DFT results

1. NiGeC in F-43m, on the lattice of NiSiC: DFT (PBE) (remark: without LO-TO splitting) highest Γ-point phonon frequency 320 cm⁻¹
2. InGaSe2 in Pmn21: PET-OMAD-S (machine-learned potential) formation energy from the elements -0.5 eV atom⁻¹
3. WMo3Te8 in Pmm2: rev-vdW-DF2 a-axis length 3.535 Å, b 14.07 Å, c 6.124 Å, density 8.136 g/cm³, average nearest-neighbor distance ⟨dNN⟩ 2.732 Å, shortest Te–neighbor distance in the first coordination shell 2.731 Å
4. InAl7N8 in P4/mmm, (001) in-plane biaxial strain of +2%: HSE06@PBE theoretical Eg^dir 4.464 eV
5. Hf4VC5 in R-3m: DFT (PBE) density of states N(E) averaged over approximately EF ± 0.2 eV 0.283 states/eV per atom
6. WReS3Se in P3m1: DFT-LDA formation energy from the elements -0.7 eV atom⁻¹
7. SnSSe, two-dimensional crystal: DFT (PBEsol) (remark: doubtful) ionization potential 5.9 eV
8. Mg2SnGeO6 in R3, uniaxial strain ε = -0.8% along [1-100]: DFT (PBEsol) ⟨ε⊥⟩ 0.231 %
9. CoAg2Al5 in P-3m1, uniaxial strain ε = -0.8% along [0001]: EAM (force field) (remark: doubtful: it relaxed to a cell whose proportions differ from the given one's by over 8%) V/N 16 Å3/atom
10. Pd3Ga2AlI2 in I-4m2: MACE-MPA-0 (machine-learned potential) (remark: doubtful: it includes the strain energy of another functional's geometry) formation energy from the elements -0.5 eV atom⁻¹
11. Ti4Ni4GeSi3 in Pm, external pressure of 4 GPa: DFT (PBEsol) V/N 13 Å3/atom
12. Ni2MnGa in Fm-3m, +1.5% uniaxial strain along [111]: SevenNet-0 (machine-learned potential) energy relative to the unstrained structure 1.368 meV atom⁻¹, uniaxial stress (+ tensile, − compressive) 2.321 GPa
13. TaNbCr4 in F-43m, (001) in-plane biaxial strain of +1%: SevenNet-l3i5 (machine-learned potential) energy relative to the unstrained structure 1.882 meV atom⁻¹, direction-averaged in-plane stress σip (positive for tension) 2.142 GPa
14. HfZrTi2O8 in P-4m2: GW (G₀W₀@PBE) theoretical Eg^dir 4.163 eV
15. Co2CuAl3 in C2/m, -2.4% biaxial strain in the (001) plane: DFT (PBE) a-axis length 10.85 Å, b 2.673 Å, c 5.159 Å, density 5.871 g/cm³, average nearest-neighbor distance ⟨dNN⟩ 2.459 Å, shortest Al–neighbor distance in the first coordination shell 2.432 Å
16. InSbSTe2 in R3m: PBE+D3(BJ) V/N 28 Å3/atom
17. NaGe3P3 in Pmc21, (001) in-plane biaxial strain of -3%: DFT (PBE) first-shell P bond distance (max.) 2.398 Å, out-of-plane strain ε⊥ for the (001) orientation 2.771 %
18. Ti3In2Ga3 in P-6m2: DFT-LDA formation energy from the elements -0.3 eV atom⁻¹
19. Rb2PdI6 in Fm-3m, +1.5% uniaxial strain along [111]: PET-OMat-S (machine-learned potential) energy relative to the unstrained structure 0.381 meV atom⁻¹, uniaxial stress (+ tensile, − compressive) 0.203 GPa
20. BiAlO3 in I4/mcm: SevenNet-l3i5 (machine-learned potential) formation energy from the elements -2.1 eV atom⁻¹
21. Pb7SeTe6 in C2/m, (001) in-plane biaxial strain of +1.6%: DFT (PBEsol) energy relative to the unstrained structure 3.862 meV atom⁻¹, direction-averaged in-plane stress σip (positive for tension) 1.175 GPa
22. In3Ga2P5 in R3m, uniaxial strain ε = +1.5% along [11-20]: DFT (PBEsol) theoretical Eg^dir 0.572 eV
23. TiW3C2 in P63/mmc: SevenNet-0 (machine-learned potential) V/N 13 Å3/atom
24. beta-quartz germanium dioxide: DFT (PBEsol) (remark: doubtful) average nearest-neighbor distance ⟨dNN⟩ 1.754 Å, c 5.941 Å, mean Ge-site bond distance (CN = 4) 1.754 Å
25. Ta2Mo2Co11Ni in Amm2, (001) in-plane biaxial strain of -0.75%: DFT (PBEsol) V/N 11 Å3/atom
26. magnesium tin nitride in R3m: PET-OMAD-S (machine-learned potential) (remark: without LO-TO splitting) highest Γ-point phonon frequency 663 cm⁻¹
27. HfSi3O8 in C2: SevenNet-0 (machine-learned potential) V/N 19 Å3/atom
28. HfPtS4 in P2/m: PBE+D3(BJ) a-axis length 5.636 Å, b 3.594 Å, c 5.882 Å, density 7.000 g/cm³, average nearest-neighbor distance ⟨dNN⟩ 2.445 Å, β (conventional cell) 92.21 deg
29. body-centered cubic gold: DFT (PBE) density 17.88 g/cm³, average nearest-neighbor distance ⟨dNN⟩ 2.875 Å, a-axis length 3.320 Å, shortest Au–X distance (X any atom) 2.875 Å; vs measured: Au (fcc, Fm-3m): density 19.29 g/cm³ (293 K)
30. CdZnSe2 in R-3m: DFT (PBE) (remark: doubtful: it includes the strain energy of another functional's geometry) formation energy from the elements -0.4 eV atom⁻¹
31. zinc silicon nitride in R3m: PET-OMAD-S+D3(BJ) (machine-learned potential) isotropic shear modulus μ (Hill approximation) 96.17 GPa, polycrystalline Young's modulus (Hill) 247.1 GPa, elastic stiffness c11 346.4 GPa, elastic stiffness c12 116.7 GPa, elastic stiffness c13 102.2 GPa, elastic stiffness c33 387.6 GPa
32. CaZn2P2 in P-3m1, (11-20) in-plane biaxial strain of +0.75%: PBE+D3 hole effective mass (harmonic mean over directions) 0.227 mₑ, energy relative to the unstrained structure 0.983 meV atom⁻¹, direction-averaged in-plane stress σip (positive for tension) 1.155 GPa